When CaInGaF6 (space group P312) is calculated with DFT-r2SCAN, the elastic constant (C11) is 68.0 GPa, the elastic constant (C12) is 51.5 GPa, the elastic constant (C13) is 22.5 GPa, the elastic constant (C33) is 27.1 GPa, the elastic constant (C44) is 9.1 GPa and the elastic constant (C15) is 3.3 GPa. We ran DFT-r2SCAN on MgTiRh (space group P4/nmm) and found that its elastic constant (C11) is 222 GPa, its elastic constant (C12) is 65.3 GPa, its elastic constant (C13) is 58.4 GPa, its elastic constant (C33) is 123 GPa, its elastic constant (C44) is 77.9 GPa and its elastic constant (C66) is 65.6 GPa. When alpha-CuNb2O6 is calculated with DFT-r2SCAN, the elastic constant (C46) is 6.5 GPa. When MnCr2Se3S (space group Cm) is calculated with DFT-r2SCAN, the elastic constant (C44) is 36.9 GPa, the elastic constant (C55) is 30.9 GPa, the elastic constant (C66) is 41.3 GPa, the elastic constant (C15) is -2.9 GPa, the elastic constant (C25) is -5.0 GPa and the elastic constant (C35) is -10.9 GPa. When C4H4N2 (space group P21/c) is calculated with r²SCAN+rVV10, the elastic constant (C46) is 1.4 GPa. We ran DFT-r2SCAN on delta-LiAlO2 and found that its elastic constant (C11) is 350 GPa, its elastic constant (C12) is 127 GPa, its elastic constant (C13) is 101 GPa, its elastic constant (C33) is 227 GPa, its elastic constant (C44) is 180 GPa and its elastic constant (C66) is 195 GPa. When Co3GaAl2 (space group P4/mmm) is calculated with DFT-r2SCAN, the elastic constant (C11) is 292 GPa, the elastic constant (C12) is 115 GPa, the elastic constant (C13) is 112 GPa, the elastic constant (C33) is 328 GPa, the elastic constant (C44) is 148 GPa and the elastic constant (C66) is 148 GPa. We ran DFT-r2SCAN on BaLaIn6 (space group Pmm2) and found that its elastic constant (C44) is 23.8 GPa, its elastic constant (C55) is 17.3 GPa and its elastic constant (C66) is 21.2 GPa. We ran r²SCAN+rVV10 on C36H36N2Si2 (space group P-1) and found that its elastic constant (C44) is 8.6 GPa, its elastic constant (C55) is 4.4 GPa, its elastic constant (C66) is 6.1 GPa, its elastic constant (C14) is -0.1 GPa, its elastic constant (C15) is 1.2 GPa and its elastic constant (C16) is -1.1 GPa. When Ti4Nb5In2 (space group C2/m) is calculated with DFT-r2SCAN, the elastic constant (C44) is 63.2 GPa, the elastic constant (C55) is 55.9 GPa, the elastic constant (C66) is 62.6 GPa, the elastic constant (C15) is 7.7 GPa, the elastic constant (C25) is 2.9 GPa and the elastic constant (C35) is -16.8 GPa. We ran r²SCAN+rVV10 on TlYTe2 (space group R-3m) and found that its elastic constant (C11) is 64.7 GPa, its elastic constant (C12) is 17.6 GPa, its elastic constant (C13) is 25.4 GPa, its elastic constant (C33) is 58.3 GPa, its elastic constant (C44) is 29.6 GPa and its elastic constant (C14) is 12.7 GPa. When YPt2B2 (space group C2/c) is calculated with DFT-r2SCAN, the elastic constant (C46) is -1.7 GPa.